Computed values

At the r²SCAN+rVV10 level, La3RuAg intermetallic (#63) shows a ρ of 7.17 g cm⁻³, a ΔE vs. competing phases of 24 meV/atom, a cohesive energy of 4.77 eV atom⁻¹ and an electronic density of states at the Fermi level N(EF) of 0.74 per eV per atom.
According to AMSET without the carriers' screening of phonons (r²SCAN's bands fitted to HSE06's, with spin-orbit coupling), Al2SiTe (#122) has an n-type carrier mobility at 600 K computed with AMSET of 79 cm² V⁻¹ s⁻¹, an AMSET power factor at 600 K and optimal electron doping of 27.2 μW/(cm K²), an AMSET thermopower at n = 10¹⁹ cm⁻³ and T = 600 K of -374 μV K⁻¹, a peak dimensionless figure of merit for electron carriers at 600 K with an assumed phonon thermal conductivity κph of 0.94, an electron mobility μe at 600 K along the second-highest-mobility axis (AMSET) of 90 cm² V⁻¹ s⁻¹ and an electron POP scattering rate at 600 K (undoped crystal) of 46.8 per ps.
According to Boltzmann equation in r²SCAN+U, with Mg's mass set to 137.3, MgFeCrO4 (Imma) (temperature: 300, mass of: Mg, mass: 137.3) has a r2SCAN+U BTE mode-averaged phonon linewidth normalized by frequency at 300 K with mass substitution on one element of 1.00 %, a κC/(κP + κC) at T = 300 K (phonon BTE, r2SCAN+U, mass substitution on one element) of 1.45 %, a four-phonon scattering fraction for heat-carrying phonons at 300 K (BTE, r2SCAN+U, one element's mass changed) of 2.6 % and a phonon MFP at 50% κL accumulation at 300 K from the r2SCAN+U BTE with the atomic mass of one element modified of 156.9 nm.
At the r2SCAN meta-GGA level, YTiP (I4/mmm) (remark: the magnetic order is undecided) shows a net spin moment of 0.07 μB per atom.